PBEsol on r²SCAN geometries run on Nb4N3 (I4/mmm, #139), solute Mo atoms, chemical potentials bounded by the elemental phases or spontaneous vacancy formation, competing compounds not considered (remark: the same calculation in r2SCAN missed its lab check) finished: equilibrium activation energy Q for diffusion via Nb vacancies in the Nb-rich limit, measured from its lowest-energy site = 5.73 eV, equilibrium activation energy for diffusion by the Nb vacancy mechanism, relative to its most stable site (N-rich limit) = 3.70 eV